We ran r2SCAN+rVV10 on an uncharged 180° domain wall in an SnS-type monolayer of Pb2SeTe (Pb and Se above, Pb and Te below) (started on a row with a lower metal, two walls per 6 cells) (remark: not checked against measurements; the wall may be at a saddle, and functionals differ widely) and found that its wall energy (negative if stripes are preferred) is 6.94 meV/Å and its peak polar displacement between the walls as a share of the uniform layer's is 0.78.
We ran r2SCAN+rVV10 on a neutral 180° domain wall in monolayer GeSe of the SnS type (at +2% strain along the armchair axis with the other axis held, started between two rows, two walls per 6 cells) (remark: not checked against measurements; the wall may be at a saddle, and functionals differ widely) and found that its wall energy (negative if stripes are preferred) is 165.75 meV/Å and its peak polar displacement between the walls as a share of the uniform layer's is 1.01.
We ran r2SCAN+rVV10 on a neutral 180° domain wall in monolayer GeS of the SnS type (at +2% strain along the armchair axis with the other axis held, started between two rows, two walls per 6 cells) (remark: not checked against measurements; the wall may be at a saddle, and functionals differ widely) and found that its wall energy (negative if stripes are preferred) is 173.82 meV/Å and its peak polar displacement between the walls as a share of the uniform layer's is 1.04.